First-principles data

Experiment gives O2 Ti1 (rutile, P42/mnm) an electron affinity of 3.9 eV (approximate). At the LDA level, a (010) slab of O2 Ti1 (Pnma) (7.4 Å film) shows an EA of 4.67 eV.
According to GGA-PBEsol, a (100) slab of Ba1 O4 Ru1 Sr1 (I4mm) (3.9 Å film) has a WF of 2.63 eV.